At the HSE06 hybrid DFT level, monoclinic CdAg₂SiSe₃Te (Cm, no. 8) (at p = 0.5 GPa) shows a calculated band-gap energy of 1.23 eV. At the HSE12s level, Mg5MnS6 (C2/m) shows a calculated band-gap energy of 3.17 eV. According to GGA-PBEsol, trigonal CaSbAsO₆ (P312, no. 149) has an average volume per atom of 12.5 Å3/atom. At the GGA-PBEsol level, rhombohedral Ta₂Si₅C₇ (R3m, no. 160) (constrained to the Ti₂Si₅C₇ lattice) shows an electronic density of states near the Fermi level (within about 0.4 eV) of 0.222 states/eV per atom. At the r2SCAN meta-GGA level, rhombohedral La-Y-Ni compound La₂YNi₉ (R3̄m, no. 166) shows a lattice parameter a of 4.942 Å, a cell length c of 25.00 Å, a ρ of 8.432 g/cm3 and a mean nearest-neighbour distance of 2.547 Å. According to BLYP, tetragonal hafnium nickel sulfide HfNi₄S₄ (I4̄2m, no. 121) (remark: doubtful: it includes the strain energy of another functional's geometry) has a formation enthalpy of -0.51 eV/atom. At the r2SCAN meta-GGA level, Mn3CdTeO8 (Fdd2) shows a magnetization M of 0.00 μB per atom. According to PBEsol+DMFT, Fe5CoNi6 (Immm) has a long-time d-shell moment in the paramagnet (maximum over sites) of 2.321 Bohr magnetons and a largest instantaneous d-shell magnetic moment of 2.631 Bohr magnetons.